{"compound": "Ga7InAs8", "space_group": "P1, no. 1", "system": "neutral V_Ga center (site 3 of 7), 32-site supercell", "method": "PBEsol", "average outward relaxation of the first-neighbor shell around the defect [Å]": -0.279, "maximum change in position of a host atom [Å]": 0.403}
{"compound": "BiLiO3", "space_group": "R-3, no. 148", "system": "neutral V_Bi center, 40-atom supercell, referenced to the pure elements", "method": "PBEsol", "formation energy [eV]": 10.1}
{"compound": "In5P4As", "space_group": "R3m, no. 160", "system": "(11-20) surface, 6.4 Å slab", "method": "PBE", "ionisation energy [eV]": 5.2}
{"compound": "CoFeCaAs2", "space_group": "I-4m2, no. 119", "method": "PBE", "DOS within ~0.2 eV of E_F [states/eV per atom]": 0.532}
{"compound": "WHf3Si8", "space_group": "Amm2, no. 38", "system": "Zr_Hf center (site 2 of 2), on 1 of 12 sublattice sites", "method": "PBEsol", "remark": "doubtful: the cells may differ in a second way, such as a distortion that only some of them made, so their differences needn't come from the stated change", "substitution energy [eV]": -0.6}
{"compound": "GaAl3Be2O8", "space_group": "Pm, no. 6", "method": "MACE-MPA-0 (machine-learned potential)", "Hill-averaged shear modulus G_H [GPa]": 63.27, "VRH-averaged elastic modulus E [GPa]": 166.7, "frequency of the highest optical mode at Γ in the computed cell [cm⁻¹]": 857.4, "ΔH_mix relative to BeGa2O4 (P21/m) and BeAl2O4 (P21/m) [meV per atom]": 6.332, "Voigt-Reuss-Hill Poisson ratio ν_VRH": 0.317, "v_L (polycrystal) [km/s]": 8.553}
{"compound": "Nb2YLaO8", "space_group": "C2, no. 5", "system": "neutral V_O center (site 3 of 4), 24-atom supercell, referenced to the pure elements", "method": "PBEsol", "formation energy [eV]": 6.1}
{"compound": "VO2(B)", "space_group": "C2/m", "system": "(001) surface, 18.5 Å film", "method": "PBE", "DOS within ~0.2 eV of E_F [states/eV per atom]": 0.431, "DOS spin polarization near E_F [%]": 99.13, "maximum local spin moment [μ_B]": 0.972}
{"compound": "VTiTa2C4", "space_group": "C2/m, no. 12", "system": "(010) surface, 6.1 Å slab", "method": "PBEsol", "work function φ [eV]": 4.2}
{"compound": "karrooite (Ti2MgO5)", "space_group": "Cmcm, no. 63", "system": "(001) surface, 5.0 Å slab", "method": "PBE", "EA [eV]": 3.3}
{"compound": "corundum-type In2O3", "space_group": "R-3c, no. 167", "system": "(10-11) surface, 9.2 Å slab", "method": "optB88-vdW", "EA [eV]": 6.0, "measured": "In2O3 (Ia-3): electron affinity = 4.45 eV"}
{"compound": "TaNbP2O10", "space_group": "P4mm", "method": "PBE", "v_t (polycrystal) [km/s]": 3.503, "Debye temperature (elastic) [K]": 499.9}
{"compound": "HgZn3S2Te2", "space_group": "Cm", "method": "PBEsol", "formation enthalpy [eV per atom]": -0.4}
{"compound": "Pb2SSe", "space_group": "P4/nmm, no. 129", "method": "PET-OMat-S (machine-learned potential)", "formation enthalpy [eV per atom]": -0.6}
{"compound": "Sc4AlN5", "space_group": "Immm", "method": "PET-OMAD-S (machine-learned potential)", "volume per atom [A^3/atom]": 11}
{"compound": "zircon-type ThGeO4", "system": "(100) surface, 10.9 Å slab", "method": "HSE06+D3(BJ)", "computed bandgap energy [eV]": 5.4}
{"compound": "Sb4S3Se3", "system": "atomically thin sheet", "method": "LDA", "remark": "doubtful: it includes the strain energy of another functional's geometry", "formation enthalpy [eV per atom]": -0.2}
{"compound": "Cd3Sc", "space_group": "P63/mmc, no. 194", "system": "(0001) surface, 9.6 Å slab", "method": "optB86b-vdW", "remark": "doubtful: it includes the strain energy of another functional's geometry", "specific surface energy [J/m^2]": 1.0}
{"compound": "MoTiS2Se2", "space_group": "P3m1, no. 156", "system": "neutral Se_S center (next to 3 Mo), 24-site supercell", "method": "LDA", "DOS within ~0.4 eV of E_F [states/eV per atom]": 0.319}
{"compound": "Tl2Te5", "space_group": "I4/m", "method": "PBEsol", "volume per atom [A^3/atom]": 33}
{"compound": "MnFeTe2", "space_group": "P-3m1", "system": "(10-10) surface, 14.4 Å film", "method": "SevenNet-l3i5 (machine-learned potential)", "specific surface energy [J/m^2]": 0.2}
{"compound": "Ga2AlN3", "space_group": "P3m1", "system": "S substituting for N (next to 3 Al and 1 Ga), 1 in 12", "method": "MACE-MPA-0 (machine-learned potential)", "substitution energy [eV]": 1.9}
{"compound": "Zr2CN", "space_group": "P4/mmm, no. 123", "system": "(110) surface, 13.8 Å slab", "method": "PBEsol", "average nearest-neighbor distance [Å]": 2.255, "vertical distance between the film's topmost and bottommost nuclei [Å]": 11.62, "shortest nearest-neighbor distance [Å]": 2.159}
{"compound": "AlCu2ScO4", "space_group": "C2/m, no. 12", "system": "(010) surface, 4.5 Å slab", "method": "LDA", "EA [eV]": 2.9}